LuFe2Si2 (I4/mmm), (001) surface
functional: RPBE
adsorption energy of whole NH3 in RPBE: -0.73 eV

(001)-oriented CoCe2Ge surface (Pmmn, no. 59)
functional: RPBE
adsorption energy of whole NH3 in RPBE: -0.50 eV